Calculated properties

Compound  System  Method  Remark  Result  measured
Pt on 4H-SiC(000-1)  -  r2SCAN with HSE06 band edges  this method failed its lab check  n-type Schottky barrier height 0.85 eV; p-type Schottky barrier height 2.28 eV  Pt on SiC (4H): Schottky barrier for electrons 1.31 eV (6e+15 carriers per cm³, n-type, I-V)
Be$_4$B deposited on AlGaN$_2$(10$\bar{1}$0)  -  r2SCAN with HSE06 band edges  this method failed its lab check  n-type Schottky barrier height 1.49 eV; p-type Schottky barrier height 2.69 eV  -
LaRh$_3$ deposited on 4H-SiC(000$\bar{1}$)  -  r2SCAN with HSE06 band edges  this method failed its lab check  n-type Schottky barrier height 1.29 eV; p-type Schottky barrier height 1.84 eV  -
GdB6 on 4H-SiC(000-1)  -  r2SCAN with HSE06 band edges  this method failed its lab check; 4f levels left out  n-type Schottky barrier height 2.85 eV; p-type Schottky barrier height 0.29 eV  -
Nb$_3$Rh deposited on α-Ga$_2$O$_3$(11$\bar{2}$0)  -  r2SCAN with HSE06 band edges  this method failed its lab check  n-type Schottky barrier height 0.42 eV; p-type Schottky barrier height 4.20 eV  -
monolayer ZrS2 on PdBi2  -  r2SCAN+rVV10 with HSE06 band edges  this method failed a lab check: a barrier's change between two contacts, against spectra  n-type Schottky barrier height 0.276 eV; p-type Schottky barrier height 1.71 eV  -
rhombohedral trifluoride-structured AlF$_3$(01$\bar{1}$2)/Fe(110) interface  -  r2SCAN+rVV10 with HSE06 band edges  -  n-type Schottky barrier height 2.54 eV  -
Pm-3m LaPd3(100) on F-43m YNiSb(100)  -  r2SCAN+rVV10 with HSE06 band edges  this method failed a lab check: a barrier's change between two metals on one substrate  n-type Schottky barrier height 0.24 eV; p-type Schottky barrier height 0.16 eV  -
W(110) on LiAlO2(100) (γ-LiAlO2 structure)  -  r2SCAN+rVV10 with HSE06 band edges  -  n-type Schottky barrier height 2.41 eV  -
AuCu$_3$ deposited on InGaP$_2$(110)  -  r2SCAN with HSE06 band edges  this method failed its lab check  n-type Schottky barrier height 0.94 eV; p-type Schottky barrier height 0.80 eV  -
NbO deposited on InAlAs$_2$(110)  -  r2SCAN with HSE06 band edges  this method failed its lab check  n-type Schottky barrier height 0.75 eV; p-type Schottky barrier height 0.61 eV  -
NbPd3 on SiGe(001)  -  r2SCAN with HSE06 band edges  this method failed its lab check  n-type Schottky barrier height 0.61 eV; p-type Schottky barrier height 0.42 eV  -
Pt deposited on SiGe(110)  -  r2SCAN with HSE06 band edges  -  n-type Schottky barrier height 0.93 eV; p-type Schottky barrier height 0.10 eV  -
Ni$_2$Si deposited on Si(110), with Ir segregated at the interface  -  r2SCAN with HSE06 band edges  this method failed its lab check  n-type Schottky barrier height 0.57 eV; p-type Schottky barrier height 0.55 eV  -
HfO$_2$($\bar{1}$11) (baddeleyite type)/CuAu(101) interface  -  r2SCAN+rVV10 with HSE06 band edges  -  n-type Schottky barrier height 2.20 eV  -
cubic NbN(100)/hexagonal MoS$_2$(0001) interface  -  r2SCAN+rVV10 with HSE06 band edges  this method failed a lab check: a barrier's change between two metals on one substrate  n-type Schottky barrier height 0.34 eV; p-type Schottky barrier height 1.10 eV  -
Ti(0001)/hexagonal CdSe(0001)A interface  -  r2SCAN+rVV10 with HSE06 band edges  this method failed a lab check: a barrier's change between two metals on one substrate  n-type Schottky barrier height 0.05 eV; p-type Schottky barrier height 1.40 eV  -
W$_2$C(010)/BAs(110) interface  -  r2SCAN+rVV10 with HSE06 band edges  this method failed a lab check: a barrier's change between two metals on one substrate  n-type Schottky barrier height 1.61 eV; p-type Schottky barrier height 0.15 eV  -
TiC(100)/CaF$_2$(110) interface  -  r2SCAN+rVV10 with HSE06 band edges  this method failed a lab check: a barrier's change between two metals on one substrate  n-type Schottky barrier height 3.63 eV; p-type Schottky barrier height 5.87 eV  -
Au$_3$Cu deposited on SiGe(001)  -  r2SCAN with HSE06 band edges  this method failed its lab check  n-type Schottky barrier height 0.78 eV; p-type Schottky barrier height 0.25 eV  -
amorphous Ba0.7Sr0.3O1 on GaN  -  r2SCAN with hybrid band edges  a learned potential made the glass; this method failed a lab check: barrier for electrons  electron injection barrier 0.556 eV  -
LuSi deposited on AlGaN$_2$(10$\bar{1}$0)  -  r2SCAN with HSE06 band edges  this method failed its lab check  n-type Schottky barrier height 1.75 eV; p-type Schottky barrier height 2.43 eV  -
hydrogen interstitial at the Er$_3$Si$_5$(0001)/Si(111) interface  sheet concentration of 1.3×10¹⁴ atoms/cm²  r²SCAN  an idealized interface; this method failed its lab check  electron Schottky barrier height 0.09 eV; p-type SBH 0.69 eV  -
NbAu$_2$(11$\bar{2}$0)/tetragonal PbTiO$_3$(100) interface  -  r2SCAN+rVV10 with HSE06 band edges  this method failed a lab check: a barrier's change between two metals on one substrate  n-type Schottky barrier height 0.44 eV; p-type Schottky barrier height 2.42 eV  -